DFT results

BaBi2O4 (space group Cmme); r2SCAN meta-GGA; E_form -1.78 eV/atom